Computed values

compound, symmetry, system, functional, remark, result
NH2-terminated α-cristobalite SiO2(101) (4.9 NH2/nm²), -, "surface Si atom (bonded to 3 O, and to O of the adsorbate; 1.6 Å below the adsorbate-free surface's top heavy atom) beside reacted CO (turned into CH2NO (with NH2 from the slab, on Si)), adsorbed at an areal density of 0.61/nm²", r2SCAN on r2SCAN+rVV10 geometries, "one of several forms of this termination; the surface is metastable, as it has a lower form; other products may be lower", "atoms-in-molecules (AIM) charge on Si in the ground state 3.23 e; final-state partial charge on Si from Bader analysis, including the charge of the core hole 3.50 e"
3C-SiC, F-43m, "phosphorus substitutional on silicon neighboring a carbon vacancy, 3C polytype, charge 0, spin 1/2, about Cs symmetry, nucleus: Si with 4 C at 1.87 to 1.89 Å, 3.03 Å from the atom with the most spin", PBEsol on HSE06 geometries, another electronic state than HSE06's, net unpaired spin inside the atomic Voronoi polyhedron 0.014 electrons
bilayer of α-In2Se3-type Al2Te3 (fourfold side down) in AbBcA BcCaB stacking, -, "stacking written from the bottom layer up, anion sites capitalized", rev-vdW-DF2, "not checked against measurements; rough, as the gap is nearly or fully closed", theoretical E_gap 0.0 eV
amorphous In-Ga oxide (In:Ga = 3:1), -, "O atom (bonded to 2 In and 1 Ga at 1.85 to 2.24 Å), defect-free, quenched sample 5", HSE06 on r2SCAN geometries, such values missed their lab check; a learned potential made the glass, ¹⁷O quadrupole coupling C_Q (eQV_zz/h) 5.13 MHz
non-crystalline In–Ga–Zn oxide with [In]:[Ga]:[Zn] = 2:3:1, -, "In atom (bonded to 5 O at 2.07 to 2.24 Å), defect-free quenched configuration #4", HSE06 on r2SCAN geometries, "such values missed their lab check, which had only other elements; a learned potential made the glass", ¹¹⁵In quadrupolar coupling constant C_Q 343 MHz
fragmentation Ta(CH3)2(NH)(a) → Ta(CH3)2(a) + NH(a) on (10-11)-oriented ε-TaN with nitrogen termination, -, -, RPBE//rev-vdW-DF2, the saddle has no imaginary mode on a rigid slab, activation barrier relative to the adsorbed reactant 0.98 eV
otherwise clean InSb(110), -, "reaction CH3* + H* → CH4(g) (recombinative desorption) at two bonded surface atoms (In-CH3 and Sb-H), 1.80 nm² cell", rev-vdW-DF2//r2SCAN+rVV10, not checked against measurements, ΔE to the non-interacting products (reaction energy) -0.78 eV; reaction energy with products still adsorbed -0.92 eV; desorption energy E_des (gaseous product) 0.14 eV
Al substituting for Mo at the coincidence interface of tetragonal MoSi2(110) with Ru(0001), -, "1 solute per 1.24 nm², 7:19 surface unit cell match, twist angle 4.2°, Ru strain 1.6% and 1.3%", GGA-PBEsol, "not checked against measurements; an idealized interface, with no sites tried inside the Ru; a lower structure may exist; a lower, rearranged form isn't counted", "lowest segregation energy, referenced to a substitutional site in bulk MoSi2 (negative values favour segregation) -2.16 eV"
MgO, Fm-3m, "hafnium substitutional on magnesium, charge 0, spin 1, about C2h symmetry, nucleus: O with 5 Mg at 2.04 to 2.13 Å and 1 Hf at 2.19 Å, 2.19 Å from the atom with the most spin, mean of 2 alike", HSE, -, p-orbital spin population in the atom's PAW sphere 0.018 electrons
initially unpassivated tantalum (110) surface with oxygen adsorbed to an areal density of 1.1 atoms/nm², -, in-plane supercell area: 0.92 nm2, rev-vdW-DF2//r2SCAN+rVV10, r2SCAN+rVV10 missed its lab check on level shifts, work function Φ 4.83 eV; change in surface work function compared with the surface before modification -0.10 eV
"the aqueous conversion of [Zn(C6H15NO3)(H2O)2]²⁺ (distorted octahedral, singlet, ligand bound by 3 alcohol OH and 1 amine N, protonated at coordinated alcohol O ×3) to [Zn(C6H15NO3)(H2O)]²⁺ (trigonal bipyramidal, singlet, ligand bound by 3 alcohol OH and 1 amine N, protonated at coordinated alcohol O ×3)", -, "balanced by liquid water; ligand, in any protonation state: triethanolamine", PBE0-D3(BJ)/SMD//B3LYP-D4 with no outer waters, not checked against measurements, standard Gibbs free energy change at 25 °C 1.6 kJ/mol
wurtzite AlN, P63mc, "germanium substitutional on aluminum neighboring a magnesium substitutional on aluminum, charge -1, spin 1/2, about C1 symmetry, nucleus: N with 3 Al at 1.87 to 1.89 Å and 1 Ge at 2.00 Å, 2.0 Å from the atom with the most spin", r2SCAN on HSE06 geometries, this charge is never the stable one, ¹⁴N nuclear quadrupole coupling constant 1.46 MHz; net unpaired spin inside the atomic Voronoi polyhedron 0.129 electrons